DFT (LDA) run on fluorite CaF₂ finished: wavenumber of the lowest-lying optical phonon at the Brillouin zone centre (negative if imaginary) = 279.1 1/cm, orientationally averaged electronic relative permittivity εr,∞ = 2.363; vs measured: electronic permittivity = 2.05
DFT (LDA) run on SnCdO₂ in P4/nmm, on the lattice of SnZnO2 finished: calculated energy band gap = 0.00 eV
MACE-MPA-0 (machine-learned potential) run on Cu2CdSnO4 in P-3m1, +1% biaxial strain in the (10-10) plane finished: volume per atom = 15.1 Å^3/atom
RPBE run on FeSi₂ in Fmmm finished: calculated energy band gap = 0.00 eV; vs measured: FeSi2 (β, Cmce): band gap = 0.85 eV (direct)
DFT-PBE run on Pb₄HfZrSn₂O₁₂ in Amm2, +1% biaxial strain in the (100) plane finished: me* = 0.47 m_0
DFT-r2SCAN run on PbGe₃SSe₃ in R3m finished: calculated energy band gap = 0.57 eV
DFT-PBE run on PbGe₂SiTe₅ in Cm finished: ρ = 5.699 g/cm3, mean nearest-neighbour distance = 2.720 Å, unit cell dimension a = 13.92 Å, b = 6.042 Å, unit-cell edge length c = 9.515 Å, lattice parameter β (conventional cell) = 132.1 deg
DFT-PBEsol run on GaAlP₂ in P4̄m2, +2.4% biaxial strain in the (110) plane finished: unit cell dimension a = 3.861 Å, unit-cell edge length c = 5.581 Å, ρ = 3.171 g/cm3, mean nearest-neighbour distance = 2.381 Å, minimum first-shell distance around Al = 2.384 Å, longest Al–neighbour distance in the first coordination sphere = 2.384 Å